{"formula": "ordered AlSb0.5As0.5", "sg": "P-4m2", "case": "superlattice, 4/4 stacking", "xc": "GGA-PBE", "formation energy per atom [eV per atom]": -0.3}
{"formula": "TaNbCN", "sg": "Pmm2", "case": "superlattice, 3/3 stacking", "xc": "MACE-MPA-0 (machine-learned potential)", "formation energy per atom [eV per atom]": -0.6}
{"formula": "PdRuFe4", "sg": "Cmme", "case": "2 + 2 superlattice", "xc": "RPBE", "remark": "doubtful: it includes the strain energy of another functional's geometry", "formation energy per atom [eV per atom]": 0.1}
{"formula": "AlInMnNi", "sg": "P4mm", "case": "superlattice, 3/3 stacking", "xc": "PET-OMat-S (machine-learned potential)", "formation energy per atom [eV per atom]": -0.2}
{"formula": "Nb2Mo4IrPt", "sg": "Pm", "xc": "r²SCAN", "formation energy per atom [eV per atom]": -0.2}
{"formula": "ordered Mo0.5W0.5SiC2", "sg": "P3m1", "case": "superlattice, 1/1 stacking", "xc": "r²SCAN", "remark": "doubtful: it includes the strain energy of another functional's geometry", "formation energy per atom [eV per atom]": 0.2}
{"formula": "PtAu", "sg": "P-6m2", "xc": "LDA", "formation energy per atom [eV per atom]": 0.0}
{"formula": "ordered Ba0.5Sr0.5PtAs", "sg": "P-3m1", "xc": "GGA-PBEsol", "formation energy per atom [eV per atom]": -1.0}
{"formula": "ordered PtGe0.5Si0.5", "sg": "Pmn21", "xc": "SCAN", "remark": "doubtful: it includes the strain energy of another functional's geometry", "formation energy per atom [eV per atom]": -0.7}
{"formula": "In2MnNi", "sg": "P4/mmm", "xc": "LDA", "remark": "doubtful: it includes the strain energy of another functional's geometry", "formation energy per atom [eV per atom]": 0.1}
{"formula": "TiSiS4", "sg": "Cmmm", "xc": "LAK", "remark": "doubtful: it includes the strain energy of another functional's geometry", "formation energy per atom [eV per atom]": -0.8}
{"formula": "ordered Mg0.5Zn0.5Se", "sg": "Pca21", "case": "superlattice, 2/2 stacking", "xc": "BLYP+D3", "formation energy per atom [eV per atom]": -1.1}
{"formula": "InGaB2P2Sb2", "sg": "P3m1", "case": "3 + 3 superlattice", "xc": "PET-MAD-S 1.6 (machine-learned potential)", "formation energy per atom [eV per atom]": 0.0}
{"formula": "ordered In0.5Ga0.5Se", "case": "two-dimensional crystal", "xc": "PBE+D3(BJ)", "formation energy per atom [eV per atom]": -0.4}
{"formula": "Ti2Cr2CN3", "sg": "Cmmm", "case": "superlattice, 1/1 stacking", "xc": "MACE-MPA-0 (machine-learned potential)", "formation energy per atom [eV per atom]": -1.0}
{"formula": "Hf3Zr3AlSn", "sg": "R3", "case": "superlattice, 1/1 stacking", "xc": "r²SCAN", "formation energy per atom [eV per atom]": -0.3}